RhCo (P63/mmc) was studied in WC, where its magnetization M equals 1.13 μB per atom.